Computed values

gas-phase protolysis Sc(Me-amd)Cp2 + N2H4 → Sc(NH2NH)Cp2 + HMe-amd, HMe-amd: N,N'-dimethylacetamidine, Me-amd: N,N'-dimethylacetamidinate by ωB97X-D3(BJ) → d(Sc–N) of the new bond in the first product 2.07 Å, Mayer bond order (MBO) of the newly formed Sc–N bond in the first product 1.40, partial atomic charge (Hirshfeld) on Sc in product 1 0.41 e, new H–N bond length in the second product 1.00 Å, Mayer bond order between the newly bonded H and N atoms in the second product 0.97
CrO2Cl2 + H2O2 → CrO2(OOH)Cl + HCl (gas-phase protonolysis) by ωB97X-D3(BJ) → change in entropy from reactants to products at 298 K and 1 bar -11.1 J/(mol K), ΔZPE_rxn -9.6 kJ/mol
(101)-oriented alpha-cristobalite SiO2 with 4.9 Q3 Si-OH surface sites per nm², band of the rock of CH3 bonded to O (6 modes per cell) at the reacting site before the step O-Hf(OMe)3* + H2O → O-Hf(OH)(OMe)2* + MeOH (earlier: Hf(OMe)4 monomer binds at O-H and loses OMe as MeOH), A_cell = 1.6 nm² by r2SCAN+rVV10 (remark: such values missed their lab check in r2SCAN+rVV10) → harmonic freq. (intensity-weighted avg.) 1180 1/cm, harmonic wavenumber after deuteration (H → D) 913 1/cm
amorphous InZnO_x (In/Zn = 2/1), O atom (bonded to 4 In and 1 Zn; 2.33 Å from the defect) at an O vacancy holding one H (charge -1; as H on metal; the missing O was bonded to 3 In; nearest metals In at 1.7 Å, In at 2.3 Å, In at 2.5 Å, In at 3.0 Å and In at 3.0 Å) by HSE06 on r2SCAN geometries (remark: such values missed their lab check; a learned potential made the glass; the structure isn't a minimum in HSE06; it may ionize in a larger cell; metals trap two of the electrons, and in HSE06 such forms are almost never as stable as charge +1) → oxygen-17 quadrupolar coupling C_Q -2.12 MHz